{"compound": "rhombohedral B₁₃C₂", "system": "(0001) surface plane", "method": "r2SCAN", "surface energy [J/m²]": 2.5}
{"compound": "LiTa₅Os₄", "space_group": "C2/m", "system": "(100) surface plane", "method": "r2SCAN", "surface energy [J/m²]": 2.2}
{"compound": "MgZrRh₂", "space_group": "P6₃/mmc", "system": "(112̄3) surface plane", "method": "r2SCAN", "surface energy [J/m²]": 1.7}
{"compound": "ThIr₄Pt₈", "space_group": "I4/mmm", "system": "(101) surface plane", "method": "r2SCAN", "surface energy [J/m²]": 1.8}